First-principles data

Sc₂Te₃ in Fddd, #70, +0.5% equibiaxial strain in (100) | DFT-PBEsol | strain energy per atom: 0.344 meV per atom | mean in-plane stress σ∥ (positive = tensile): 0.417 GPa